Computed values

Task: estimate the r²SCAN result for EuTaO4 [P2/c] (at 600 K).
Answer: lattice thermal conductivity 3.8 W/(m K), isotopically pure lattice thermal conductivity 3.8 W/(m K), lattice thermal conductivity in 100 nm grains 3.0 W/(m K), lattice thermal diffusivity 1.3 mm²/s, isochoric heat capacity 3.03 MJ/(m³ K) and heat capacity weighted anharmonic linewidth percent of frequency 3.9